DFT results

Within DFT-PBEsol, tetragonal Pt12GaGeSn2 (I4/mmm) is found to have a density of electronic states g(E) within roughly 0.4 eV on either side of the Fermi level of 0.389 states/eV per atom.
D023 HfAl3 (I4/mmm) was studied in DFT-PBEsol, where its density of electronic states g(E) within roughly 0.4 eV on either side of the Fermi level equals 0.279 states/eV per atom.
Indium-site germanium in cubic InSn (Pm-3m) (substitution level 1/16) was studied in revPBE+D3(BJ) (remark: doubtful), where its density of electronic states g(E) within roughly 0.4 eV on either side of the Fermi level equals 0.427 states/eV per atom.
Silicon-site germanium in cubic Co2FeSi (Fm-3m) (with 12.5% germanium) was studied in DFT-PBE (remark: doubtful), where its density of electronic states g(E) within roughly 0.4 eV on either side of the Fermi level equals 0.649 states/eV per atom and its spin polarisation in the vicinity of the Fermi level equals -41.07 %.